antipolar o-ZrO₂ (Pbca) with 3.12% Zn cation substitution compensated by 1.56% vacancies on the O sublattice, stress-free, one quasi-random Zr31ZnO63 cell; LDA (remark: not checked against measurements); total energy relative to the ferroelectric orthorhombic phase (Pca21): -8.5 meV per formula unit
monoclinic (P21/c) Hf0.5Zr0.5O2 with Ba on 3.12% of the cation sites and compensating vacancies on 1.56% of the O sites, stress-free, one quasi-random Zr16Hf15BaO63 cell; HSE06 on r2SCAN+rVV10 geometries (remark: not checked against measurements); total energy relative to the ferroelectric orthorhombic phase (Pca21): -47.9 meV per formula unit
tetragonal (P42/nmc) Hf0.5Zr0.5O2 with Be on 9.38% of the cation sites and compensating vacancies on 4.69% of the O sites, stress-free, one quasi-random Zr15Hf14Be3O61 cell; HSE06 on r2SCAN+rVV10 geometries (remark: the same calculation in r2SCAN+rVV10 missed its lab check); total energy relative to the ferroelectric orthorhombic phase (Pca21): -69.3 meV per formula unit
non-polar orthorhombic Pbcn polymorph of HfO₂ with 6.25 cat.% Sn and uncompensated vacancies on 3.12% of O sites, stress-free, one quasi-random Hf30Sn2O62 cell; r²SCAN (remark: not checked against measurements); total energy relative to the ferroelectric orthorhombic phase (Pca21): 27.6 meV per formula unit
antipolar o-ZrO₂ (Pbca) with 6.25% Fe cation substitution compensated by 1.56% vacancies on the O sublattice, stress-free, one quasi-random Zr30Fe2O63 cell; r2SCAN+rVV10 (remark: not checked against measurements); total energy relative to the ferroelectric orthorhombic phase (Pca21): -5.4 meV per formula unit
antipolar orthorhombic Pbca ZrO₂ with cation fractions of 3.12% indium and 3.12% tantalum, stress-free, one quasi-random Zr30InTaO64 cell; LDA (remark: not checked against measurements); total energy relative to the ferroelectric orthorhombic phase (Pca21): -14.0 meV per formula unit
antipolar o-ZrO₂ (Pbca) with 6.25% Ni cation substitution compensated by 3.12% vacancies on the O sublattice, stress-free, one quasi-random Zr30Ni2O62 cell; r2SCAN+rVV10 (remark: not checked against measurements); total energy relative to the ferroelectric orthorhombic phase (Pca21): -8.0 meV per formula unit
ZrO₂, tetragonal, S.G. P42/nmc, cation sites 12.5% Lu and 12.5% Nb, stress-free, one quasi-random Zr24Lu4Nb4O64 cell; LDA (remark: the same calculation in r2SCAN+rVV10 missed its lab check); total energy relative to the ferroelectric orthorhombic phase (Pca21): -11.9 meV per formula unit